Computed values

ordered Cd0.75Zn0.25Te (#38); DFT-PBEsol; lowest q = 0 optical phonon frequency ν_opt (minus sign if imaginary) 27.72 cm-1
LiSr2CuO4 (P4/mmm); SG4; lowest q = 0 optical phonon frequency ν_opt (minus sign if imaginary) 109.6 cm-1
Nb6C3N (#146); DFT-PBEsol; lowest q = 0 optical phonon frequency ν_opt (minus sign if imaginary) 158.6 cm-1; phonon-limited basal-plane resistivity at 300 K 85.26 micro-ohm cm; c-axis resistivity due to electron-phonon scattering at 300 K 53.12 micro-ohm cm; λe-ph 0.911; electron MFP at 300 K 2.236 nm
ordered Sr0.5Ca0.5Br (#166), +1.5% [1-100] uniaxial strain; BLYP; lowest q = 0 optical phonon frequency ν_opt (minus sign if imaginary) 11.44 cm-1
Sr2SnPbSi (#6), in the unit cell of Sr2SnSiGe; PET-MAD-S 1.6 (machine-learned potential); lowest q = 0 optical phonon frequency ν_opt (minus sign if imaginary) 12.03 cm-1
Mg4PtCu (#97); DFT-PBEsol; lowest q = 0 optical phonon frequency ν_opt (minus sign if imaginary) 125.9 cm-1
CuAu-ordered Ga0.5Al0.5N; PET-OMAD-S (machine-learned potential); lowest q = 0 optical phonon frequency ν_opt (minus sign if imaginary) 246.0 cm-1; Tr(κL)/3 at 300 K 132.5 W/m·K; lattice thermal conductivity perpendicular to the c axis at 300 K 145.3 W/m·K; κL along the c axis at 300 K 106.9 W/m·K; average lattice thermal conductivity of the isotopically pure crystal at 300 K 141.2 W/m·K
ferroelectric lithium niobate (#161); DFT-PBEsol; lowest q = 0 optical phonon frequency ν_opt (minus sign if imaginary) 148.7 cm-1; Tr(κL)/3 at 300 K 4.124 W/m·K; lattice thermal conductivity perpendicular to the c axis at 300 K 3.729 W/m·K; κL along the c axis at 300 K 4.913 W/m·K; average lattice thermal conductivity of the isotopically pure crystal at 300 K 4.130 W/m·K [measured: thermal conductivity = 4.6 W/(m K), thermal conductivity = 4.5 W/(m K) (single crystal, in the basal plane, 300 K), thermal conductivity = 4.4 W/(m K) (single crystal, along c, 300 K)]
SOBr2 (#11); r2SCAN+D3(BJ); lowest q = 0 optical phonon frequency ν_opt (minus sign if imaginary) 30.30 cm-1
ZnScAlSSe3 (#1); DFT-PBEsol; lowest q = 0 optical phonon frequency ν_opt (minus sign if imaginary) 62.99 cm-1; average high-frequency dielectric constant 6.348; orientationally averaged refractive index in the long-wavelength limit 2.519
seleninyl fluoride (#29), at 8 GPa; r2SCAN+D3(BJ); lowest q = 0 optical phonon frequency ν_opt (minus sign if imaginary) 41.30 cm-1
Pt5GaP (#123), uniaxial ε_[110] = -4.5%, ε⊥ = 0; DFT (r2SCAN); lowest q = 0 optical phonon frequency ν_opt (minus sign if imaginary) 63.24 cm-1